First-principles data

LAK on r2SCAN geometries predicts that an O atom (bonded to 2 In and 1 Ga at 1.86 to 2.10 Å) in non-crystalline In–Ga–Zn oxide with [In]:[Ga]:[Zn] = 4:2:3 (defect-free, quenched sample 6) (remark: such values missed their lab check; a learned potential made the glass) has a quadrupole coupling C_Q of ¹⁷O of 4.10 MHz.
HSE06 on r2SCAN geometries predicts that an O atom (bonded to 4 In; 2.81 Å from the defect) at an O vacancy holding two H (charge +2; as one H on metal and a hydroxyl; the missing O was bonded to 2 In, 1 Ga and 1 Zn; nearest metals Ga at 1.8 Å, In at 2.2 Å, Zn at 2.5 Å, In at 2.5 Å and In at 3.6 Å) in non-crystalline In–Ga–Zn oxide with [In]:[Ga]:[Zn] = 2:3:1 (remark: such values missed their lab check; a learned potential made the glass) has a quadrupole coupling C_Q of ¹⁷O of 3.34 MHz.
HSE06 on r2SCAN geometries predicts that an O atom (bonded to 1 Ga and 2 Zn; to 2 Ga and 1 Zn without the defect; 3.50 Å from the defect) at an O vacancy holding one H (charge +1; as H on metal; the missing O was bonded to 2 In, 1 Ga and 1 Zn; nearest metals Ga at 1.8 Å, In at 2.2 Å, In at 2.6 Å, Zn at 3.6 Å and Zn at 3.7 Å) in low-density non-crystalline InGaZnO4 (mass density 5.53 g/cm³) (remark: such values missed their lab check; a learned potential made the glass; includes a lasting rearrangement of the glass) has a quadrupole coupling C_Q of ¹⁷O of 4.16 MHz.
r2SCAN gives an O atom (bonded to 2 Ga and 1 Zn; 3.23 Å from the defect) at an O vacancy holding one H (charge -1; as H on metal; the missing O was bonded to 3 Ga; nearest metals Ga at 1.5 Å, Ga at 1.7 Å, Ga at 1.9 Å, Ga at 3.3 Å and Ga at 3.5 Å) in amorphous gallium-zinc oxide (5:1 Ga:Zn) (remark: such values missed their lab check; a learned potential made the glass; metals trap two of the electrons, and in HSE06 such forms are almost never as stable as charge +1) a quadrupole coupling C_Q of ¹⁷O of 3.40 MHz and a field-gradient asymmetry η of 0.60.
LAK on r2SCAN geometries predicts that an O atom (bonded to 1 In, 1 Ga and 2 Zn at 1.87 to 2.20 Å) (the lower in coupling of 2 such) in non-crystalline In–Ga–Zn oxide with [In]:[Ga]:[Zn] = 3:1:2 (defect-free, quenched sample 6) (remark: such values missed their lab check; a learned potential made the glass) has a quadrupole coupling C_Q of ¹⁷O of -2.03 MHz.
HSE06 on r2SCAN geometries predicts that an O atom (bonded to 3 In and 1 Ga; to 2 In and 1 Ga without the defect; 3.04 Å from the defect) at an O vacancy holding one H (charge -1; as H on metal; the missing O was bonded to 3 In and 1 Zn; nearest metals Ga at 1.6 Å, In at 1.7 Å, In at 2.4 Å, Zn at 3.0 Å and In at 3.6 Å) in non-crystalline In–Ga–Zn oxide with [In]:[Ga]:[Zn] = 2:1:1 (remark: such values missed their lab check; a learned potential made the glass; metals trap two of the electrons, and in HSE06 such forms are almost never as stable as charge +1) has a quadrupole coupling C_Q of ¹⁷O of 4.28 MHz.
r2SCAN gives an O atom (bonded to 3 In; 3.93 Å from the defect) at interstitial H (charge -1; as H on metal; nearest metals In at 1.9 Å, In at 2.2 Å, In at 2.5 Å, In at 3.4 Å and In at 3.6 Å) in non-crystalline In–Ga–Zn oxide with [In]:[Ga]:[Zn] = 10:1:1 (remark: such values missed their lab check; a learned potential made the glass; usually not the lowest form at this charge; includes a lasting rearrangement of the glass) a quadrupole coupling C_Q of ¹⁷O of 3.98 MHz and a field-gradient asymmetry η of 0.21.
LAK on r2SCAN geometries predicts that an O atom (bonded to 1 In, 1 Ga and 1 Zn at 1.85 to 2.13 Å) in non-crystalline In–Ga–Zn oxide with [In]:[Ga]:[Zn] = 1:2:1 (defect-free, quenched sample 2) (remark: such values missed their lab check; a learned potential made the glass) has a quadrupole coupling C_Q of ¹⁷O of 4.09 MHz.
r2SCAN predicts that an O atom (bonded to 3 In; 2.89 Å from the defect) at interstitial H (charge -1; as H on metal; nearest metals In at 1.8 Å, In at 1.9 Å, In at 2.8 Å, In at 2.9 Å and In at 3.5 Å) in amorphous In2O3 (remark: such values missed their lab check; a learned potential made the glass; usually not the lowest form at this charge; the sign means little, as η is near 1) has a quadrupole coupling C_Q of ¹⁷O of 4.09 MHz and a field-gradient asymmetry η of 0.98.
LAK on r2SCAN geometries predicts that an O atom (bonded to 3 In and 1 Zn; 2.68 Å from the defect) at interstitial H (charge -1; as H on metal; nearest metals In at 1.8 Å, Zn at 2.2 Å, Zn at 2.5 Å, Zn at 3.2 Å and In at 3.3 Å) in amorphous In-Ga-Zn oxide (In:Ga:Zn = 5:1:6) (remark: such values missed their lab check; a learned potential made the glass; usually not the lowest form at this charge) has a quadrupole coupling C_Q of ¹⁷O of 2.09 MHz.
LAK on r2SCAN geometries predicts that an O atom (bonded to 3 In and 1 Ga; 2.55 Å from the defect) at interstitial H (charge -1; as H on metal; nearest metals In at 1.8 Å, In at 2.2 Å, In at 2.5 Å, In at 3.0 Å and In at 3.2 Å) in amorphous In-Ga oxide (In:Ga = 2:1) (remark: such values missed their lab check; a learned potential made the glass; usually not the lowest form at this charge; includes a lasting rearrangement of the glass) has a quadrupole coupling C_Q of ¹⁷O of -3.15 MHz.
LAK on r2SCAN geometries predicts that an O atom (bonded to 2 In and 1 Ga; 2.55 Å from the defect) at interstitial H (charge -1; as H on metal; nearest metals Ga at 1.8 Å, In at 1.9 Å, Ga at 2.8 Å, In at 3.1 Å and In at 3.3 Å) in non-crystalline In–Ga–Zn oxide with [In]:[Ga]:[Zn] = 2:2:1 (remark: such values missed their lab check; a learned potential made the glass; usually not the lowest form at this charge) has a quadrupole coupling C_Q of ¹⁷O of 4.97 MHz.
HSE06 on r2SCAN geometries predicts that an O atom (bonded to 3 Ga at 1.85 to 2.05 Å) in non-crystalline In–Ga–Zn oxide with [In]:[Ga]:[Zn] = 1:3:2 (defect-free, quenched sample 2) (remark: such values missed their lab check; a learned potential made the glass) has a quadrupole coupling C_Q of ¹⁷O of 3.83 MHz.
HSE06 on r2SCAN geometries gives an O atom (bonded to 2 In and 2 Zn; 3.83 Å from the defect) at an O vacancy holding two H (charge +2; as one H on metal and a hydroxyl; the missing O was bonded to 3 In; nearest metals In at 2.1 Å, In at 2.2 Å, In at 2.9 Å, Zn at 3.5 Å and In at 3.6 Å) in amorphous indium-zinc oxide (1:5 In:Zn) (remark: such values missed their lab check; a learned potential made the glass; the sign means little, as η is near 1) a quadrupole coupling C_Q of ¹⁷O of -3.47 MHz.
LAK on r2SCAN geometries predicts that an O atom (neighbours Zn at 1.94 Å (which has 4 O), Zn at 2.03 Å (4 O), Ga at 2.08 Å (5 O), Zn at 2.17 Å (4 O); 3.08 Å from the defect) at an O vacancy holding one H (charge +1; as H on metal; the missing O was bonded to 2 Ga and 2 Zn; nearest metals Ga at 1.7 Å, Zn at 2.5 Å, Zn at 2.7 Å, Zn at 3.4 Å and Ga at 3.6 Å) in amorphous gallium-zinc oxide (1:2 Ga:Zn) (remark: such values missed their lab check; a learned potential made the glass; includes a lasting rearrangement of the glass) has a quadrupole coupling C_Q of ¹⁷O of -1.71 MHz and a field-gradient asymmetry η of 0.07.
HSE06 on r2SCAN geometries predicts that an O atom (bonded to 2 In and 2 Zn; 2.95 Å from the defect) at an O vacancy holding two H (charge +2; as one H on metal and a hydroxyl; the missing O was bonded to 1 In and 3 Zn; nearest metals Zn at 1.7 Å, Zn at 2.2 Å, Zn at 2.2 Å, In at 2.5 Å and Zn at 3.0 Å) in non-crystalline In–Ga–Zn oxide with [In]:[Ga]:[Zn] = 2:1:3 (remark: such values missed their lab check; a learned potential made the glass) has a quadrupole coupling C_Q of ¹⁷O of 5.48 MHz.
r2SCAN with semicore states predicts that an O atom (bonded to 3 Ga at 1.83 to 1.88 Å) in amorphous Ga2O3 (defect-free, quenched sample 4) (remark: such values missed their lab check; a learned potential made the glass) has a quadrupole coupling C_Q of ¹⁷O of 6.28 MHz.
HSE06 on r2SCAN geometries gives an O atom (neighbours Ga at 1.87 Å (which has 4 O), Zn at 1.95 Å (4 O), Zn at 2.03 Å (5 O), Zn at 2.20 Å (5 O); 3.74 Å from the defect) at an O vacancy (charge +2; the missing O was bonded to 1 In, 1 Ga and 1 Zn; nearest metals Ga at 1.9 Å, In at 2.1 Å, Zn at 2.3 Å, Zn at 3.2 Å and Zn at 3.3 Å) in non-crystalline In–Ga–Zn oxide with [In]:[Ga]:[Zn] = 1:1:4 (remark: such values missed their lab check; a learned potential made the glass; includes a lasting rearrangement of the glass) a quadrupole coupling C_Q of ¹⁷O of 1.02 MHz and a field-gradient asymmetry η of 0.84.
LAK on r2SCAN geometries predicts that an O atom (bonded to 1 In and 3 Zn; 3.58 Å from the defect) at an O vacancy (charge +2; the missing O was bonded to 2 In and 2 Zn; nearest metals In at 2.1 Å, Zn at 2.6 Å, Zn at 2.6 Å, In at 2.7 Å and Zn at 3.2 Å) in amorphous In-Zn oxide (In:Zn = 1:3) (remark: such values missed their lab check; a learned potential made the glass; includes a lasting rearrangement of the glass) has a quadrupole coupling C_Q of ¹⁷O of 1.57 MHz.
HSE06 on r2SCAN geometries gives an O atom (bonded to 3 Ga; 2.85 Å from the defect) at an O vacancy (charge 0; the missing O was bonded to 4 Ga; nearest metals Ga at 1.8 Å, Ga at 2.1 Å, Ga at 2.3 Å, Ga at 2.3 Å and Ga at 3.2 Å) in amorphous In-Ga oxide (In:Ga = 1:2) (remark: such values missed their lab check; a learned potential made the glass) a quadrupole coupling C_Q of ¹⁷O of 7.14 MHz.
r2SCAN gives an O atom (bonded to 3 Ga and 1 Zn; to 1 Ga and 3 Zn without the defect; 2.38 Å from the defect) at an O vacancy holding one H (charge -1; as H on metal; the missing O was bonded to 2 Ga and 1 Zn; nearest metals Ga at 1.7 Å, Zn at 1.8 Å, Ga at 2.5 Å, Zn at 3.1 Å and Zn at 3.3 Å) in amorphous Ga-Zn oxide (Ga:Zn = 1:5) (remark: such values missed their lab check; a learned potential made the glass; metals trap two of the electrons, and in HSE06 such forms are almost never as stable as charge +1) a quadrupole coupling C_Q of ¹⁷O of 2.63 MHz and a field-gradient asymmetry η of 0.74.
r2SCAN gives an O atom (bonded to 2 In and 1 Ga at 1.82 to 2.13 Å) in non-crystalline In–Ga–Zn oxide with [In]:[Ga]:[Zn] = 2:1:2 (defect-free, quenched sample 4) (remark: such values missed their lab check; a learned potential made the glass) a quadrupole coupling C_Q of ¹⁷O of 5.05 MHz and a field-gradient asymmetry η of 0.51.
r2SCAN predicts that an O atom (bonded to 1 In, 1 Ga and 1 Zn; 3.31 Å from the defect) at interstitial H (charge -1; as H on metal; nearest metals Zn at 1.7 Å, In at 1.9 Å, Zn at 3.2 Å, Ga at 3.3 Å and Ga at 3.3 Å) in non-crystalline In–Ga–Zn oxide with [In]:[Ga]:[Zn] = 1:1:2 (remark: such values missed their lab check; a learned potential made the glass; usually not the lowest form at this charge; the sign means little, as η is near 1) has a quadrupole coupling C_Q of ¹⁷O of 4.35 MHz and a field-gradient asymmetry η of 0.91.
r2SCAN predicts that an O atom (bonded to 3 In and 1 Ga; 3.77 Å from the defect) at interstitial H (charge -1; as a hydroxyl; nearest metals In at 2.6 Å, In at 2.8 Å, In at 2.8 Å, In at 2.9 Å and Ga at 3.0 Å) in amorphous indium-gallium oxide (3:1 In:Ga) (remark: such values missed their lab check; a learned potential made the glass; the structure isn't a minimum in HSE06; it may ionize in a larger cell; metals trap two of the electrons, and in HSE06 such forms are almost never as stable as charge +1; includes a lasting rearrangement of the glass) has a quadrupole coupling C_Q of ¹⁷O of -2.81 MHz and a field-gradient asymmetry η of 0.64.